{"compound": "scandium sulfide ScS", "space_group": "P63/mmc", "system": "(10-10) slab", "method": "PET-MAD", "ΔE_ads of undissociated NH3 (relaxed and computed with an ML potential) [eV]": -1.25}
{"compound": "Sc2AsS", "space_group": "P63/mmc", "system": "(10-10) surface", "method": "PET-MAD", "ΔE_ads of undissociated NH3 (relaxed and computed with an ML potential) [eV]": -1.30}